Compound	System	Method	Remark	Result
reaction Al(C2H5)2(Cp)* → Al(C2H5)(Cp)* + C2H5* on Al-terminated Ni2Al3(10-11)	-	harmonic transition-state theory on rev-vdW-DF2	this method missed its lab check on barriers; no saddle was found on the path	log10 of the reaction probability per collision from the gas (300 °C) 0.0
hydroxylated monoclinic ZrO2(001), with 7.5 bridging OH per nm²	C atom (in C9H24N3Zr; bonded to 3 H and N; one of 3 alike) of the adsorbed product of the step O-H* + Zr(NEtMe)4 → O-Zr(NEtMe)3* + HNEtMe, coverage 0.93 per nm²	r2SCAN on r2SCAN+rVV10 geometries	the product may have lower forms	Bader charge of C (ground state) 0.39 e; Bader charge of C (with the core hole, counting its charge) -0.79 e; adsorbate's gain of Bader electrons with the core hole (which overstates the charge transfer) 0.12; range of the initial-state C 1s shifts over the like atoms (highest less lowest) 0.27 eV
restructured a-Si3N4 with NH2 and NH	recoil ejection of N from the surface, kick along the outward normal to the N atom, which has 3 N-Si bonds to the surface and lies 2.80 Å below the highest atom, 1.16 nm² cell at 0 K, one trajectory after a recoil of 11.79 eV	r2SCAN molecular dynamics	a learned potential made the glass	gain in potential energy (at 4.35 fs) 2.12 eV; gain in potential energy (at 9.57 fs) 6.20 eV; gain in potential energy (at 17.35 fs) 9.04 eV; gain in potential energy (at 27.85 fs) 9.58 eV; gain in potential energy (at 41.35 fs) 9.74 eV; gain in potential energy (at 57.85 fs) 9.75 eV
CH3CHOH adsorbed on Ru(0001) precovered with 5.9 Cl per nm²	1.02 nm² cell	r2SCAN+rVV10//rev-vdW-DF2	the same calculation in rev-vdW-DF2 missed its lab check on clean surfaces	formation energy (against CH4(g), H2O(g) and H2(g)) 1.51 eV; change in adsorption energy from the clean surface (positive if weaker) 0.27 eV
β-Ga2O3 (C2/m) with Te on 4.17% of the Ga sites (1.6×10²¹ cm⁻³)	periodic array of neutral dopants, site beside 6 O, at the undoped r2SCAN lattice, site symmetry m, no spin-orbit coupling	HSE06 on r2SCAN geometries	not checked against measurements; another form is close in energy, and other methods may prefer it; the conduction band edge is ill-defined	shift on doping of the lowest level into which the conduction band edge splits (minority spin) -2.855 eV; spectral weight of the lowest level into which the conduction band edge splits (minority spin) 19 %; shift on doping of the second-lowest level into which the conduction band edge splits (minority spin) 0.361 eV; spectral weight of the second-lowest level into which the conduction band edge splits (minority spin) 78 %
bare Cu(111)	N atom (bonded to H, N and C, and to Cu of the surface) of intact adsorbed tBuNHNH2, coverage 1.14 per nm²	PBEsol ΔSCF on r2SCAN+rVV10 geometries	not checked against measurements	core-level N 1s binding-energy shift (relative to N bonded to H, N and C in gaseous tBuNHNH2, after adding the adsorbate-free surface's work function) 0.26 eV
a-InGaZnO4 model prepared by cooling at 3 K/ps	O atom (neighbours Ga at 1.81 Å (which has 4 O), In at 2.05 Å (5 O), In at 2.13 Å (6 O)), defect-free, quenched sample 7, 1 eV broadening, energy scale calibrated to ZnO's measured peak	r2SCAN with a full core hole	such values missed their lab check; a learned potential made the glass	onset of the O K-edge absorption (where the cross-section reaches 0.25 Mb) 531.91 eV; centroid of the O K-edge absorption (over 528 to 548 eV) 538.41 eV; peak energy of the O K-edge absorption (the only peak) 536.1 eV
w-aluminium nitride	B_Al-Hf_Al pair, charge 0, spin 1/2, about C1 symmetry, nucleus: Al with 4 N at 1.89 to 1.90 Å, 5.33 Å from the atom with the most spin	DD-PBE0 on HSE06 geometries	the isotropic part lacks core polarization	isotropic ²⁷Al hyperfine coupling a 38.7 MHz; axial ²⁷Al hyperfine coupling b (A∥ = a + 2b) 1.72 MHz